* zirconium titanate in P21, No. 4, (001)-oriented surface, 10.3 Å thick: PBE+U electron affinity χ 1.36 eV
* tellurium-I, (0001)-oriented surface, 11.9 Å thick: PBE+D3(BJ) electron affinity χ 5.31 eV [experiment: Te (P3121): electron affinity 4.6 eV]
* indium antimonide-I, (110)-oriented surface, 13.8 Å thick: DFT-PBEsol electron affinity χ 4.02 eV [experiment: electron affinity 4.59 eV (single crystal, (110) face, photoelectric threshold minus gap)]
* ScIn3Te4, (100)-cut slab, t ≈ 8 Å, outermost Te atoms replaced with Se: DFT (LDA) electron affinity χ 4.89 eV
* cadmium metaarsenate in P-31m, No. 162, (11-20)-oriented surface, 7.3 Å thick: DFT-PBEsol electron affinity χ 6.13 eV
* gray tin (tin), (110)-oriented surface, 7.1 Å thick hydrogen-passivated film: DFT (LDA) electron affinity χ 3.99 eV
* Rh2O3(II)-type alumina, (100)-oriented surface, 14.2 Å thick: hybrid DFT (HSE06) electron affinity χ 1.57 eV [experiment: Al2O3 (phase not stated): electron affinity 1.35 eV]
* Mg2CdZnO4 in P4mm, (110) surface, 8.8 Å film: DFT-PBEsol electron affinity χ 3.60 eV
* In2AlP3 in Imm2, (010) surface, 18.2 Å film: r2SCAN+D3(BJ) electron affinity χ 4.00 eV
* lead sulfide, two-dimensional crystal: DFT-PBEsol electron affinity χ 2.92 eV
* MoSeTe in P63mc, No. 186, two-dimensional crystal, 1 layer thick: LDA+SOC (remark: doubtful) electron affinity χ 3.69 eV
* LiNbO3 in C2/c, (001) surface, 19.6 Å film: LAK electron affinity χ 3.55 eV [experiment: LiNbO3 (R3c): electron affinity 1.5 eV]
* Ge2Si3 in C2/m, No. 12, (100)-oriented surface, 17.1 Å thick hydrogen-passivated film: DFT-PBE electron affinity χ 3.73 eV
* magnesium silicon nitride in P3m1, No. 156, (11-20)-oriented surface, 9.3 Å thick: PBE0@PBE electron affinity χ 2.30 eV
* Zn2SSe in R3m, No. 160, (11-20)-oriented surface, 7.9 Å thick: optB88-vdW electron affinity χ 4.14 eV
* wurtzite boron nitride, (11-20)-oriented surface, 5.1 Å thick: SCAN electron affinity χ 2.37 eV [experiment: BN (cubic, F-43m): electron affinity -0.3 eV]